crystal	symmetry	system	functional	remark	result
InP (indium phosphide)	F-43m	under a constant hydrostatic pressure of 8 GPa, in tension along [100], other stresses relaxed, stress and strain counted from the hydrostatic state	r2SCAN	-	volume change (at 1% tensile strain) 0.2 %; volume change (at 2.5% tensile strain) 0.5 %; volume change (at 5% tensile strain) 0.9 %; volume change (at 7.5% tensile strain) 1.4 %; volume change (at 10% tensile strain) 2.0 %; volume change (at 12.5% tensile strain) 2.6 %
Si3N4	P63/m	β-Si3N4-type structure, in uniaxial strain normal to (0001), lateral lattice held	r2SCAN	-	volume change (at 36% tensile strain) 36.0 %
Au	Fm-3m	in shear on (110) along [1-10], other stresses relaxed	r2SCAN	-	volume change (at 17.5% shear strain) 0.3 %; volume change (at 21% shear strain) 0.4 %; volume change (at 24.5% shear strain) 0.4 %
Ta	Im-3m	in shear on (112) along [-1-11], other stresses relaxed	r2SCAN	past the first instability in r2SCAN	volume change (at 17.5% shear strain) 0.8 %; volume change (at 19.1% shear strain) 0.9 %; volume change (at 21% shear strain) 1.1 %; volume change (at 24.5% shear strain) 1.4 %
Pt	Fm-3m	in shear on (110) along [001], other stresses relaxed	r2SCAN	a lower, probably false magnetic state was set aside; past the first instability in r2SCAN	volume change (at 7% shear strain) 0.4 %; volume change (at 10.5% shear strain) 0.9 %; volume change (at 12.2% shear strain) 1.2 %; volume change (at 13.1% shear strain) 1.3 %; volume change (at 14% shear strain) 1.5 %; volume change (at 15.8% shear strain) 1.9 %
NiAl intermetallic	Pm-3m	under a constant hydrostatic pressure of 4 GPa, in tension along [111], other stresses relaxed, stress and strain counted from the hydrostatic state	r2SCAN	-	volume change (at 1% tensile strain) 0.6 %; volume change (at 2.5% tensile strain) 1.4 %; volume change (at 5% tensile strain) 2.9 %; volume change (at 7.5% tensile strain) 4.3 %; volume change (at 10% tensile strain) 5.7 %; volume change (at 12.5% tensile strain) 7.0 %
BaTiO3 (barium titanium oxide)	P4mm	tetragonal perovskite structure, in tension along [100], other stresses relaxed	r2SCAN	in r2SCAN the structure is unstable, or nearly so, even before it's strained	volume change (at 30% tensile strain) 17.0 %; volume change (at 32.5% tensile strain) 18.9 %
AlN (aluminum nitride)	P6_3mc	periodically ordered alloy containing 1 Ge_Al per 8 Al lattice sites, wurtzite structure, neutral Al7GeN8 cell of symmetry P3m1, in shear on (10-10) along [-12-10], other stresses relaxed	r2SCAN	run without spin, though a magnetic state lies lower at the highest stress	volume change (at 1.4% shear strain) -0.1 %; volume change (at 2.4% shear strain) -0.2 %; volume change (at 3.5% shear strain) -0.3 %; volume change (at 7% shear strain) -0.5 %; volume change (at 10.5% shear strain) -0.8 %; volume change (at 14% shear strain) -1.1 %
Al	Fm-3m	in uniaxial strain normal to (110), lateral lattice held	r2SCAN	-	volume change (at 1.2% tensile strain) 1.2 %; volume change (at 3% tensile strain) 3.0 %; volume change (at 6% tensile strain) 6.0 %; volume change (at 9% tensile strain) 9.0 %; volume change (at 12% tensile strain) 12.0 %; volume change (at 15% tensile strain) 15.0 %
Cu	Fm-3m	under a constant hydrostatic tension of 2 GPa, in tension along [100], other stresses relaxed, stress and strain counted from the hydrostatic state	r2SCAN	-	volume change (at 1% tensile strain) 0.2 %; volume change (at 2.5% tensile strain) 0.5 %; volume change (at 5% tensile strain) 1.2 %; volume change (at 7.5% tensile strain) 2.1 %; volume change (at 10% tensile strain) 3.0 %
C	Fd-3m	in tension along [210], other stresses relaxed	r2SCAN	-	volume change (at 1% tensile strain) 0.9 %; volume change (at 2.5% tensile strain) 2.2 %; volume change (at 5% tensile strain) 4.4 %; volume change (at 7.5% tensile strain) 6.6 %; volume change (at 10% tensile strain) 8.9 %; volume change (at 12.5% tensile strain) 11.2 %
NiSi (nickel silicide)	Pnma	MnP-type structure, axes b < a < c, in tension along [010], other stresses relaxed	r2SCAN	-	volume change (at 18.8% tensile strain) -1.8 %; volume change (at 20% tensile strain) -2.1 %
ZrB2 (zirconium boride)	P6/mmm	AlB2-type structure, in shear on (0001) along [2-1-10], other stresses relaxed	r2SCAN	past the first instability in r2SCAN	volume change (at 24.5% shear strain) 6.0 %; volume change (at 28% shear strain) 7.3 %; volume change (at 31.5% shear strain) 8.8 %; volume change (at 35% shear strain) 10.2 %
GaAs (gallium arsenide)	F-43m	periodically ordered alloy containing 1 Zn_Ga per 8 Ga lattice sites, neutral Ga7ZnAs8 cell of symmetry F-43m, in tension along [111], other stresses relaxed	r2SCAN	-	volume change (at 15% tensile strain) 10.4 %; volume change (at 16.5% tensile strain) 11.9 %; volume change (at 17.5% tensile strain) 12.8 %; volume change (at 18.8% tensile strain) 14.1 %; volume change (at 20% tensile strain) 15.6 %
Ga2O3 (gallium oxide)	C2/m	β-gallia-type structure, axes b < c < a, β = 104°, in compression along [010], other stresses relaxed	r2SCAN	past the first instability in r2SCAN	volume change (at 24% compressive strain) -13.7 %; volume change (at 26% compressive strain) -15.3 %; volume change (at 28% compressive strain) -16.6 %; volume change (at 30% compressive strain) -17.6 %
WSi2	I4/mmm	C11b structure, under a constant hydrostatic pressure of 4 GPa, in tension along [100], other stresses relaxed, stress and strain counted from the hydrostatic state	r2SCAN	past the first instability in r2SCAN	volume change (at 15% tensile strain) 8.9 %; volume change (at 16.2% tensile strain) 9.2 %; volume change (at 17.5% tensile strain) 8.9 %